Simulation summary

monoclinic KYb(BH4)4 in #15 | DFT (r2SCAN) | electron effective mass for density of states calculations: 27 m_e | electron effective density of states (Nc) at 300 K: 3.5e+21 cm^-3 | m*_DOS,h: 24 m_e | effective density of states in the valence band at 300 K: 3e+21 cm^-3 | VB1–VB2 splitting in the spin channel of the VBM: 0.00 eV
monoclinic AgBO2 in #15 | r2SCAN+rVV10 | electron effective mass for density of states calculations: 0.84 m_e | electron effective density of states (Nc) at 300 K: 1.9e+19 cm^-3 | energy difference between the first and second conduction bands: 3.92 eV | effective hole mass: 2.2 m_e | m*_DOS,h: 3.5 m_e | effective density of states in the valence band at 300 K: 1.6e+20 cm^-3
rhombohedral Rb2Pb(CO3)2 in #166 | DFT (r2SCAN) | electron effective mass for density of states calculations: 1.5 m_e | electron effective density of states (Nc) at 300 K: 4.5e+19 cm^-3 | energy difference between the first and second conduction bands: 1.81 eV | effective hole mass: 2.8 m_e | m*_DOS,h: 3.7 m_e | effective density of states in the valence band at 300 K: 1.8e+20 cm^-3
monoclinic RbNaCeO3 in #11 | DFT (r2SCAN) | electron effective mass for density of states calculations: 20 m_e | electron effective density of states (Nc) at 300 K: 2.2e+21 cm^-3 | energy difference between the first and second conduction bands: 0.04 eV | effective hole mass: 3.9 m_e | m*_DOS,h: 7.7 m_e | effective density of states in the valence band at 300 K: 5.4e+20 cm^-3
trigonal Tl2Sn(PO4)2 in #147 | DFT (r2SCAN) | electron effective mass for density of states calculations: 3.0 m_e | electron effective density of states (Nc) at 300 K: 1.3e+20 cm^-3 | energy difference between the first and second conduction bands: 0.89 eV | effective hole mass: 4.0 m_e | m*_DOS,h: 10 m_e | effective density of states in the valence band at 300 K: 8e+20 cm^-3
hexagonal SnSeS in #186 | r2SCAN+rVV10 | electron effective mass for density of states calculations: 0.82 m_e | electron effective density of states (Nc) at 300 K: 1.9e+19 cm^-3 | energy difference between the first and second conduction bands: 0.33 eV | effective hole mass: 1.5 m_e | m*_DOS,h: 5.8 m_e | effective density of states in the valence band at 300 K: 3.5e+20 cm^-3
monoclinic MgGeN2 in #8 | DFT (r2SCAN) | electron effective mass for density of states calculations: 0.24 m_e | electron effective density of states (Nc) at 300 K: 3e+18 cm^-3 | energy difference between the first and second conduction bands: 1.54 eV | effective hole mass: 1.4 m_e | m*_DOS,h: 6.4 m_e | effective density of states in the valence band at 300 K: 4.1e+20 cm^-3
monoclinic LiNiO2 in #12 | r2SCAN+U | electron effective mass for density of states calculations: 6.2 m_e | electron effective density of states (Nc) at 300 K: 3.9e+20 cm^-3 | energy separation to the next conduction band of the same spin: 1.48 eV | effective hole mass: 1.4 m_e | m*_DOS,h: 2.3 m_e | effective density of states in the valence band at 300 K: 8.8e+19 cm^-3
monoclinic KCeP4O12 in #4 | r2SCAN+U | electron effective mass for density of states calculations: 30 m_e | electron effective density of states (Nc) at 300 K: 4.2e+21 cm^-3 | energy separation to the next conduction band of the same spin: 0.00 eV | E_CBM(opposite spin) − E_CBM: 0.85 eV | m*_DOS,h: 25 m_e | effective density of states in the valence band at 300 K: 3.2e+21 cm^-3
tetragonal Li3CuI4 in #121 | r2SCAN+rVV10 | electron effective mass for density of states calculations: 0.32 m_e | electron effective density of states (Nc) at 300 K: 4.6e+18 cm^-3 | energy difference between the first and second conduction bands: 0.21 eV | effective hole mass: 3.7 m_e | m*_DOS,h: 8.5 m_e | effective density of states in the valence band at 300 K: 6.2e+20 cm^-3
Rb2Pb4O7 in P-1 | DFT (r2SCAN) | electron effective mass for density of states calculations: 0.95 m_e | electron effective density of states (Nc) at 300 K: 2.3e+19 cm^-3 | energy difference between the first and second conduction bands: 1.07 eV | effective hole mass: 1.8 m_e | m*_DOS,h: 2.3 m_e | effective density of states in the valence band at 300 K: 8.7e+19 cm^-3
triclinic C7H19Cl2CuN3 in #2 | r2SCAN+rVV10 | electron effective mass for density of states calculations: 19 m_e | electron effective density of states (Nc) at 300 K: 2.1e+21 cm^-3 | energy separation to the next conduction band of the same spin: 0.00 eV | effective hole mass: 48 m_e | m*_DOS,h: 11 m_e | effective density of states in the valence band at 300 K: 9.6e+20 cm^-3
tetragonal CuZnSi4O10 in #130 | DFT (r2SCAN) | electron effective mass for density of states calculations: 18 m_e | electron effective density of states (Nc) at 300 K: 1.8e+21 cm^-3 | energy separation to the next conduction band of the same spin: 0.00 eV | effective hole mass: 20 m_e | m*_DOS,h: 15 m_e | effective density of states in the valence band at 300 K: 1.4e+21 cm^-3
tetragonal AlPS4 in #112 | r2SCAN+rVV10 | electron effective mass for density of states calculations: 1.3 m_e | electron effective density of states (Nc) at 300 K: 3.9e+19 cm^-3 | energy difference between the first and second conduction bands: 0.44 eV | effective hole mass: 1.6 m_e | m*_DOS,h: 1.5 m_e | effective density of states in the valence band at 300 K: 4.6e+19 cm^-3
tetragonal Na2CaFeO4 in #82 | r2SCAN+U | electron effective mass for density of states calculations: 4.5 m_e | electron effective density of states (Nc) at 300 K: 2.4e+20 cm^-3 | energy separation to the next conduction band of the same spin: 0.05 eV | effective hole mass: 21 m_e | m*_DOS,h: 21 m_e | effective density of states in the valence band at 300 K: 2.5e+21 cm^-3
monoclinic C8H18Si2 in #14 | r2SCAN+rVV10 | electron effective mass for density of states calculations: 2.7 m_e | electron effective density of states (Nc) at 300 K: 1.1e+20 cm^-3 | energy difference between the first and second conduction bands: 0.00 eV | effective hole mass: 9.9 m_e | m*_DOS,h: 7.9 m_e | effective density of states in the valence band at 300 K: 5.6e+20 cm^-3
rhombohedral BaSrRu2O8 in #148 | DFT (r2SCAN) | electron effective mass for density of states calculations: 15 m_e | electron effective density of states (Nc) at 300 K: 1.4e+21 cm^-3 | energy separation to the next conduction band of the same spin: 0.00 eV | effective hole mass: 21 m_e | m*_DOS,h: 18 m_e | effective density of states in the valence band at 300 K: 2e+21 cm^-3
hexagonal Ca6VN5 in #193 | DFT (r2SCAN) | electron effective mass for density of states calculations: 5.2 m_e | electron effective density of states (Nc) at 300 K: 3e+20 cm^-3 | energy difference between the first and second conduction bands: 0.52 eV | effective hole mass: 1.7 m_e | m*_DOS,h: 5.0 m_e | effective density of states in the valence band at 300 K: 2.8e+20 cm^-3
monoclinic RbTlSe in #11 | r2SCAN+rVV10 | electron effective mass for density of states calculations: 0.52 m_e | electron effective density of states (Nc) at 300 K: 9.3e+18 cm^-3 | energy difference between the first and second conduction bands: 0.86 eV | effective hole mass: 1.1 m_e | m*_DOS,h: 2.3 m_e | effective density of states in the valence band at 300 K: 8.7e+19 cm^-3
monoclinic Li2NiMnTi2O8 in #12 | r2SCAN+U | electron effective mass for density of states calculations: 2.0 m_e | electron effective density of states (Nc) at 300 K: 6.9e+19 cm^-3 | energy separation to the next conduction band of the same spin: 0.13 eV | effective hole mass: 2.9 m_e | m*_DOS,h: 5.9 m_e | effective density of states in the valence band at 300 K: 3.6e+20 cm^-3
triclinic CuIn2GeO6 in #1 | DFT (r2SCAN) | electron effective mass for density of states calculations: 17 m_e | electron effective density of states (Nc) at 300 K: 1.8e+21 cm^-3 | energy separation to the next conduction band of the same spin: 0.50 eV | effective hole mass: 9.9 m_e | m*_DOS,h: 8.3 m_e | effective density of states in the valence band at 300 K: 6e+20 cm^-3
orthorhombic Ba3Ga2N4 in #52 | DFT (r2SCAN) | electron effective mass for density of states calculations: 0.43 m_e | electron effective density of states (Nc) at 300 K: 7e+18 cm^-3 | energy difference between the first and second conduction bands: 0.48 eV | effective hole mass: 2.8 m_e | m*_DOS,h: 5.2 m_e | effective density of states in the valence band at 300 K: 3e+20 cm^-3
monoclinic Y5Pa2O12 in #12 | DFT (r2SCAN) | electron effective mass for density of states calculations: 13 m_e | electron effective density of states (Nc) at 300 K: 1.1e+21 cm^-3 | energy separation to the next conduction band of the same spin: 0.00 eV | E_CBM(opposite spin) − E_CBM: 0.05 eV | effective hole mass: 11 m_e | m*_DOS,h: 8.8 m_e
monoclinic K2CeScSe4 in #10 | r2SCAN+rVV10 | electron effective mass for density of states calculations: 0.83 m_e | electron effective density of states (Nc) at 300 K: 1.9e+19 cm^-3 | energy separation to the next conduction band of the same spin: 0.10 eV | E_CBM(opposite spin) − E_CBM: 0.05 eV | m*_DOS,h: 14 m_e | effective density of states in the valence band at 300 K: 1.4e+21 cm^-3